r2SCAN run on orthorhombic Ba4MgGe2N6 (Fddd) finished: E_form = -0.8 eV/atom
r2SCAN+rVV10 run on MgP2 (Pna21) finished: E_form = -0.5 eV/atom
r2SCAN+rVV10 run on rhombohedral Zn2Sn3Te5 (R3m) finished: E_form = -0.4 eV/atom
r2SCAN run on quartz (silica) (P3121) finished: E_form = -3.0 eV/atom [measured: formation enthalpy = -910.94 kJ/mol, or -3.1471 eV/atom (alpha quartz)]
r2SCAN run on monoclinic Ga2Si2O7 (C2/c) finished: E_form = -2.6 eV/atom
r2SCAN run on rhombohedral Ba3ZrSnO6 (R-3c) finished: E_form = -2.8 eV/atom
r2SCAN+rVV10 run on Ag2Al2Te3S (C2) finished: E_form = -0.5 eV/atom
r2SCAN run on tetragonal HfNbN2 (I41/amd) finished: E_form = -1.5 eV/atom
rev-vdW-DF2 run on trigonal Cs2Au3Br (P-3m1) finished: E_form = -0.7 eV/atom
r2SCAN run on rhombohedral Lu4B6O15 (R3) finished: E_form = -3.1 eV/atom
r2SCAN+rVV10 run on hexagonal KNbSe2 (P63/mmc) finished: E_form = -1.2 eV/atom
r2SCAN+rVV10 run on rhombohedral KYTe2 (R-3m) finished: E_form = -1.7 eV/atom
r2SCAN run on tetragonal Na2ZnSiSe4 (I-42m) finished: E_form = -0.9 eV/atom
PBEsol run on Ta8MoGa2Sn (Cccm) finished: E_form = -0.1 eV/atom
rev-vdW-DF2 run on trigonal Y4C12P3 (P-3m1) finished: E_form = -0.6 eV/atom
r2SCAN run on Sc3InN2 (P63/mmc) finished: E_form = -1.6 eV/atom
r2SCAN+rVV10 run on hexagonal lithium vanadium disulfide (P63mc) finished: E_form = -1.4 eV/atom
PBEsol run on orthorhombic HoNi2RuB2 (Cmmm) finished: E_form = -0.6 eV/atom
r2SCAN+U run on rhombohedral FeRhO3 (R-3) finished: E_form = -1.3 eV/atom
r2SCAN+rVV10 run on trigonal MgGa4 (P-3m1) finished: E_form = 0.1 eV/atom
r2SCAN+D4 run on orthorhombic bismuth oxyfluoride (Pnma) finished: E_form = -2.0 eV/atom
r2SCAN+U run on MnFe2CrO6 (P1) finished: E_form = -1.9 eV/atom
r2SCAN+U run on monoclinic AlV3O9 (C2/c) finished: E_form = -2.5 eV/atom
HSE06 run on monoclinic germanium dioxide (P2/m) finished: E_form = -1.7 eV/atom [measured: GeO2 (phase not stated): formation enthalpy = -580 kJ/mol, or -2.004 eV/atom (298 K)]
PBEsol run on ThBiSb (I4/mmm) finished: E_form = -0.7 eV/atom
r2SCAN run on tetragonal V2Fe6Co (I4/mmm) finished: E_form = -0.1 eV/atom
HSE06 run on tetragonal Al3AsP2 (I-4m2) finished: E_form = -0.7 eV/atom
HSE06 run on rhombohedral Cs4Ge4O6SeS3 (R3m) finished: E_form = -1.5 eV/atom
r2SCAN+rVV10 run on orthorhombic KAgS (Cmcm) finished: E_form = -0.7 eV/atom
r2SCAN run on orthorhombic ZnPbP8 (Cmcm) finished: E_form = 0.0 eV/atom
PBEsol run on triclinic Bi7Pt10O24 (P1) finished: E_form = -0.8 eV/atom
r2SCAN run on CaMg2WN4 (Pmn21) finished: E_form = -1.1 eV/atom